| Compound | Symmetry | Case | Method | Remark | Result |
|---|---|---|---|---|---|
| Si$_{3}$H$_{8}$* dissociation to SiH$_{3}$SiH$_{2}$SiH$_{2}$* + H* over Si-terminated HfSi(210) (lattice constants b < c < a) | - | - | r2SCAN+rVV10//rev-vdW-DF2 | not checked against measurements; an adsorbate has partly split | surface reaction energy ΔE, each adsorbate in its own cell -0.29 eV |
| Ru(CH3C(O)CHC(CH2)O)(acac)(CO)2 adsorbed on Ru(0001) precovered with 15.7 Si per nm² | - | 1.59 nm² cell, acac: acetylacetonate | r2SCAN+rVV10//rev-vdW-DF2 | the same calculation in rev-vdW-DF2 missed its lab check on clean surfaces; an adsorbed state may be short-lived; the search may have missed a lower arrangement of the layer; the clean surface was searched harder than the layer | ΔE$_{ads}$ relative to the clean surface (positive = weaker adsorption) 1.19 eV |
| an O vacancy near the interface of orthorhombic HfO2(100) on amorphous Al2O3 | - | 3.9 Å into the amorphous Al2O3 from interface 2, at a site bonded to 3 Al | hybrid DFT (HSE06) | one site in one model | net spin magnetic moment in charge state 0 0.00 μB; d(Al–Al), shortest across the vacancy in the 0 charge state 2.68 Å |
| hydroxylated (101) face of α-cristobalite SiO$_{2}$ with 4.9 OH nm⁻² present as single silanols | - | band of the Mo-N stretch of NH bonded to Mo and N (one mode per cell) at the reacting site after the step O-MoCl4* + N2H4 → O-MoCl3(NHNH2)* + HCl (earlier: MoCl5 binds at O-H and loses Cl as HCl), 1.6 nm² cell | r2SCAN+rVV10 | such values missed their lab check in r2SCAN+rVV10; the product may have lower forms | wave number (harmonic) 513 cm-1; harmonic frequency ω of the deuterated analog (D for H) 474 cm-1 |
| 4H-carborundum | - | Fe$_{\mathrm{Si}}$, 4H polytype, hexagonal (h) Si site, charge +2, 2 unpaired electrons, no free-carrier scattering, 1e20 defects/cm³, 300 K, relaxation-time approximation | HSE06 (partly with r2SCAN force constants) + T-matrix and Boltzmann transport | the same calculation in r2SCAN missed its lab check on dopants that give free carriers; the defect's scattering is probably a little low; leaves out scattering by the defect's spin or reorientation; from a small supercell, whose images affect the defect strongly | frequency below which phonons carry 50% of the heat 2.7 THz; Λ$_{ph}$ at 50% cumulative κ$_{ph}$ 1400 nm |
| wurtzite ZnO | P63mc | S on O's site next to a vacancy of Zn, charge +1, spin 1/2, about C1 symmetry, nucleus: Zn with 4 O at 1.94 to 1.98 Å, 3.57 Å from the atom with the most spin | DD-PBE0 on HSE06 geometries | - | atomic spin population (Voronoi partitioning) 0.005 electrons |
| rhombohedral LaAlO3 | R-3c | vacancy of La, net spin 3 μB at charge 0 and 2 μB at charge -1 | HISS | the spin is unsure; this method missed its lab check | acceptor ionization energy (0/-) 1.02 eV; (0/-) thermodynamic transition level below the conduction band edge 5.14 eV |
| F on S's site in free-standing monolayer SnS (puckered) | - | - | rev-vdW-DF2 | a carrier spreads over the cell; its spin or shape changed in this method; not checked against measurements | E$_{f}$ (q = 0) relative to F$_{2}$ gas and α-S -1.48 eV |
| bare Ta(110) | - | ordered monolayer of the alcohol C10H5F17O (R-OH → RO* + ½ H2, R = 1H,1H,2H,2H-perfluorodecyl), 3.26 molecules per nm², 1 per cell | rev-vdW-DF2 | this kind of calculation missed its lab check; such changes were mostly too negative | work function shift relative to the uncoated surface -0.01 eV |
| amorphous gallium zinc oxide with an atomic Ga:Zn ratio of 1:2 | - | O atom (bonded to 1 Ga and 3 Zn; 3.63 Å from the defect) at interstitial H (charge -1; as a hydroxyl; nearest metals Zn at 2.5 Å, Zn at 2.6 Å, Ga at 2.7 Å, Zn at 2.7 Å and Ga at 2.7 Å) | HSE06 on r2SCAN geometries | such values missed their lab check; a learned potential made the glass; metals trap two of the electrons, and in HSE06 such forms are almost never as stable as charge +1; includes a lasting rearrangement of the glass | ¹⁷O quadrupolar coupling constant C_Q 3.43 MHz |
| diamond cubic elemental silicon | Fd$\bar{3}$m, no. 227 | N$_{\mathrm{Si}}$-Ge$_{\mathrm{Si}}$ complex, net spin 1 μB at charge 0 and 0 μB at charge -1 | HSE06 + one-dimensional multiphonon theory | such values missed their lab check badly, and real capture can be far faster | σ$_{n}$ (direct multiphonon, 300 K, q = 0) 5.4e-14 cm²; σ$_{n}$ (direct multiphonon, 150 K, q = 0) 9.5e-14 cm²; σ$_{n}$ (direct multiphonon, 450 K, q = 0) 3.8e-14 cm²; electron capture coefficient C$_{n}$ at 300 K by direct multiphonon capture, initial charge state 0 1.1e-06 cm³/s; E$_{a}$ of the electron capture cross section around 300 K, defect initially in charge state 0 -0.02 eV |
| vacancy-compensated Ca-doped Hf$_{0.5}$Zr$_{0.5}$O$_{2}$ (monoclinic, P21/c) with 6.25% Ca on cation sites and 3.12% vacancies on O sites | - | clamped to the polar phase's (001) plane at 0% biaxial strain, in its own lowest orientation, one quasi-random Hf15Zr15Ca2O62 cell | DFT (r2SCAN) | not checked against measurements | ΔE relative to the polar Pca2_1 film -33.1 meV per formula unit |
| cubic cobalt metal | Fm$\bar{3}$m, no. 225 | solute Ag on the (111) surface, unreconstructed, with the B step (close-packed, with a triangular microfacet), on the vicinal (332) surface with terraces 11.3 Å wide, one Ag per 7.3 Å of step | DFT (PBEsol) | the same calculation in r2SCAN+rVV10 missed its lab check | step-edge binding energy E$_{b}$ (most favourable terrace site to most favourable step site, positive for attraction to the step) 0.50 eV; change in step energy per unit length on moving Ag from the terrace to the step -68 meV/Å; log10 enrichment factor of the preferred step site over the preferred terrace site from dilute-limit Boltzmann statistics at 25 °C 8.4; log10 enrichment factor of the preferred step site over the preferred terrace site from dilute-limit Boltzmann statistics at 200 °C 5.3; log10 enrichment factor of the preferred step site over the preferred terrace site from dilute-limit Boltzmann statistics at 400 °C 3.7 |
| surface-fluorinated ($\bar{1}$11)-oriented monoclinic HfO$_{2}$ (fluorine areal density 18.3 nm⁻²) | - | F atom (bonded to W; F-W 1.82 Å) of intact adsorbed WF6, coverage 0.76 per nm² | r2SCAN ΔSCF on r2SCAN+rVV10 geometries | not checked against measurements; the surface is metastable, as it has a lower form; a bond of the surface opens; less sure, as electrons probably drifted into a level that the hole pulls down | F 1s binding energy shift relative to F bonded to W in gas-phase WF$_{6}$ 0.44 eV; final-state contribution to the F 1s core-level shift relative to F bonded to W in gas-phase WF$_{6}$ -0.98 eV |
| hexagonal aluminium nitride | P6$_{3}$mc, no. 186 | Ge on Al's site at the threading mixed (a+c) dislocation, Burgers vector 1/3⟨11-23⟩, line along [0001], glide plane (1-100), lowest core structure found, one defect per 10.0 Å of line | DFT (r2SCAN) | this method missed its lab check in Si; may not be converged with the cell's size | dislocation binding energy for a Fermi level 0.9 eV above the valence band maximum, positive if attractive 0.53 eV; dislocation binding energy for a Fermi level 3.58 eV above the valence band maximum, positive if attractive 2.91 eV |
| Pb-doped BaTiO$_{3}$ perovskite (2 Pb replacing Ba per 8 f.u.) | - | one quasi-random cell, stress-free, space group Cm, pseudocubic axes a ≤ b ≤ c | PBEsol on r2SCAN+rVV10 geometries | this method missed its lab check | optical dielectric constant ε$_{opt}$ (E ∥ a) 6.46; optical dielectric constant along the b axis 6.46; high-frequency relative permittivity parallel to the c axis 5.98 |